DFT results

Task: estimate the RPBE//rev-vdW-DF2 result for the reaction CCCC* → CCC* + C* on Si-terminated Mo3Si(110) (remark: not checked against measurements).
Answer: reaction energy at infinite separation of the adsorbed species 0.94 eV

Q: What does HSE06-D3(BJ)//r2SCAN+rVV10 with a ωB97M-V cluster correction give for the reaction O-H* + MgCp2 → O-Mg(C5H5)* + CpH (first ligand exchange) on Si(100)-2×1 surface with one OH and one H per dimer and all OH groups aligned on one side of the row (simulation cell of area 1.18 nm²) (remark: not checked against measurements)?
A: The net energy change from isolated reactants to isolated products is -0.93 eV, the relative energy of the adsorbed product state before desorption (separated reactants = 0) is -1.06 eV and the desorption energy of the gas-phase product is 0.12 eV.

Task: estimate the r2SCAN+rVV10//rev-vdW-DF2 result for CH3NCH2* + O* -> CH3NCH* + OH* on Mo (110) (remark: not checked against measurements).
Answer: reaction energy at infinite separation of the adsorbed species 0.42 eV

Q: What does RPBE//rev-vdW-DF2 give for the bimolecular surface reaction of Al(CH3)3 and RhF6 adsorbates to Al(CH3)3F and RhF5 adsorbates on the (111) face of rhodium (remark: this method puts whole depositions too far uphill; a bond is so stretched that an adsorbate may be little more than its pieces; a pose with a barely broken bond is lower)?
A: The reaction energy at infinite separation of the adsorbed species is -1.26 eV.

Task: estimate the r2SCAN on r2SCAN+rVV10 geometries result for the reaction Si-O + HCl → Si-Cl + H-O of one molecule with one Si-O bond in OSG (SiCOH) with one methyl group per three Si atoms (modeled as Si30C10O55H30) (lowest obtained in a survey of bonds of the same type) (remark: the same calculation in r2SCAN+rVV10 missed its lab check on reaction energies; the glass is a bond-switching model).
Answer: reaction energy relative to the gas-phase molecule and the pristine glass (negative = exothermic) -0.22 eV

Q: What does r2SCAN on r2SCAN+rVV10 geometries give for the reaction Si-O + HF → Si-F + H-O of one molecule with one Si-O bond in a-SiOC (9 at.% C, H-free, Si42C10O64 supercell) (for one representative 1.61 Å Si–O bond, attacked Si coordinated by 4 O, leaving O by 2 Si, Si–O–Si angle 122°) (remark: the same calculation in r2SCAN+rVV10 missed its lab check on reaction energies; the glass is a bond-switching model; the attacked bond doesn't fully break)?
A: The reaction energy relative to the gas-phase molecule and the pristine glass (negative = exothermic) is 0.23 eV.

Q: What does r2SCAN+rVV10 give for the reaction H(g) + H* → H2(g) (abstraction by a radical) at a surface Ge atom on hydrogen-covered germanium (001) 2×1 surface (surface supercell of 2.56 nm²) (remark: not checked against measurements)?
A: The E(separated products) − E(separated reactants) is -1.49 eV, the energy change from separated reactants to products still adsorbed on the surface is -1.51 eV and the desorption energy of the gaseous product is 0.02 eV.

Task: estimate the RPBE//r2SCAN+rVV10 result for the etch step (*N)2(*NH)Hf(NH2) + HF(g) + H2O(g) → (*N)2(*NH)HfF + H2O(g) + NH3(g) (HF replacing NH2, with H2O as the proton's relay; Hf in place of the reacting Si atom; the site also has a dative bond to *NH) on β-Si3N4(0001) (NH2: 6.0 nm⁻², NH: 6.0 nm⁻²) (in-plane cell area of 1.50 nm²) (remark: not checked against measurements).
Answer: net energy change from isolated reactants to isolated products -1.49 eV, relative energy of the adsorbed product state (separated reactants = 0) -1.77 eV and E_des (both gaseous products together) 0.28 eV

Task: estimate the optB88-vdW//rev-vdW-DF2 result for the reaction SiF3* → SiF2* + F* on Si-terminated MnP-type RhSi(011) (axes b < a < c) (remark: not checked against measurements).
Answer: reaction energy at infinite separation of the adsorbed species -0.34 eV

Q: What does rev-vdW-DF2 give for COOH(ads) → CO2(ads) + H(ads) on Al-terminated RuAl(100) (remark: not checked against measurements)?
A: The reaction energy at infinite separation of the adsorbed species is -0.70 eV.

Q: What does r2SCAN+rVV10//rev-vdW-DF2 give for the reaction Ta(NH2)Cp(CO)* → TaCp(NH)(CO)* + H* on N-terminated ε-TaN(10-11) (remark: this method puts whole depositions too far uphill)?
A: The reaction energy at infinite separation of the adsorbed species is -0.75 eV.

Q: What does HSE06-D3(BJ)//r2SCAN+rVV10 give for the reaction O-H* + O-SiMe2(NMe2)* → (O)2SiMe2* + HNMe2 (later ligand exchange; following O-H* + SiMe2(NMe2)2 → O-SiMe2(NMe2)* + HNMe2; the grafted Si is bonded to one O of the surface) on hydroxylated α-Al2O3(0001) with 15.3 bridging OH/nm² (surface supercell of 1.37 nm²) (remark: not checked against measurements)?
A: The net reaction energy to the desorbed, separated products is 0.47 eV, the energy change of reaction up to the adsorbed products is 0.02 eV and the desorption energy of the gaseous product is 0.45 eV.

Q: What does optB88-vdW//r2SCAN+rVV10 give for the reaction O-H* + IMe → O* and (IMe·H)* (IMe = 1,3-dimethylimidazol-2-ylidene) on amorphous HfO2 surface with an OH density of 6.7 nm⁻² (supercell area of 1.19 nm²) (remark: not checked against measurements; one patch of a glass that a learned potential made)?
A: The reaction energy from the separated reactants to the adsorbed products, with the surface annealed is -1.63 eV.

Q: What does optB88-vdW//r2SCAN+rVV10 give for the reaction SiMe3(NMe2) → SiC5H15N(H)* (in which the surface's O-H bond parts, with what it took from the surface in brackets; SiMe3(NMe2) = (dimethylamino)trimethylsilane) on hydroxylated rutile SnO2(110), with 4.7 terminal OH and 4.7 bridging OH per nm² (1.29 nm² cell) (remark: not checked against measurements; sensitive to the slab's thickness)?
A: The ΔE, separated reactants → adsorbed products is -1.09 eV.

Task: estimate the optB88-vdW//rev-vdW-DF2 result for CHCCHC* + O* -> CCHCC* + OH* on Ir (211) (remark: not checked against measurements).
Answer: reaction energy at infinite separation of the adsorbed species 0.45 eV

Q: What does optB88-vdW//rev-vdW-DF2 give for the surface reaction CHNH2_ads → CHNH_ads + H_ads on NiAl(110), Al/Ni termination (remark: not checked against measurements)?
A: The reaction energy at infinite separation of the adsorbed species is -0.17 eV.

Task: estimate the rev-vdW-DF2 result for the surface reaction Mo(NH3)Cl2(ads) → Mo(HCl)(NH2)Cl(ads) on Mo/N-terminated β-Mo2N(001) (remark: this method puts whole depositions too far uphill).
Answer: reaction energy at infinite separation of the adsorbed species 1.36 eV

Task: estimate the rev-vdW-DF2//r2SCAN+rVV10 result for the reaction MoOCl4 → MoOCl3* + Cl* at a full inhibitor layer of acetylacetone (enol) (bound by Hacac → C5H7O2* + ½ H2; 3.4 per nm²), less one molecule per cell, on bare TiN(100) (1.78 nm² cell) (remark: not checked against measurements; its electronic state is in doubt).
Answer: ΔE, separated reactants → adsorbed products -2.34 eV

Task: estimate the optB88-vdW//r2SCAN+rVV10 result for the reaction N-H* + MoCl5 → N-MoCl4* + HCl on amorphous Si2N2O with 1.7 NH2, 3.4 OH and 3.4 NH per nm² (1.18 nm² cell) (remark: not checked against measurements; its edge-sharing tetrahedra may be unusually reactive; one patch of a glass that a learned potential made; the slab has a lower form).
Answer: E(separated products) − E(separated reactants) -0.41 eV

Q: What does rev-vdW-DF2//r2SCAN+rVV10 give for the reaction aniline → NHPh* + H* (by N-H scission, opening one of the surface's Si-O bonds) on a-SiO2 (F coverage: 4.1 nm⁻²) (supercell area of 1.45 nm²) (remark: not checked against measurements; one patch of a glass that a learned potential made; the slab has a lower form)?
A: The ΔE, separated reactants → adsorbed products is -0.21 eV.

Q: What does rev-vdW-DF2 give for the CHCCHCHCHC* fragmentation step giving CCHCHCHC* + CH* on an Cu(111) slab (remark: not checked against measurements)?
A: The reaction energy at infinite separation of the adsorbed species is 1.26 eV.

Q: What does r2SCAN on r2SCAN+rVV10 geometries give for the reaction Si-O + H2S → Si-SH + H-O of one molecule with one Si-O bond in methylated silica glass (SiCOH) with three Si atoms for every two methyl groups (simulation cell Si27C18O45H54) (for one representative 1.62 Å Si–O bond, attacked Si coordinated by 4 O, leaving O by 2 Si, Si–O–Si angle 139°) (remark: the same calculation in r2SCAN+rVV10 missed its lab check on reaction energies; the glass is a bond-switching model)?
A: The reaction energy relative to the gas-phase molecule and the pristine glass (negative = exothermic) is 1.00 eV.

Task: estimate the HSE06-D3(BJ)//r2SCAN+rVV10 result for the reaction O-H* + RuCpEt(CO)2 → O-Ru(C5H5)(CO)2* + C2H6 (RuCpEt(CO)2 = dicarbonyl(cyclopentadienyl)(ethyl)ruthenium) on hydroxylated m-ZrO2(-111), bridging OH coverage 4.5 nm⁻² (supercell area of 1.33 nm²) (remark: not checked against measurements).
Answer: ΔE, separated reactants → adsorbed products -1.27 eV, E(separated products) − E(separated reactants) -0.92 eV and desorption energy of the gaseous by-product 0.35 eV

Task: estimate the optB88-vdW//rev-vdW-DF2 result for the reaction TiCpCl3* + SiI3* → TiCpCl2* + SiClI3* on Si-terminated TiSi(210) (axes b < c < a) (remark: this method puts whole depositions too far uphill; an adsorbate has partly split).
Answer: reaction energy at infinite separation of the adsorbed species 0.21 eV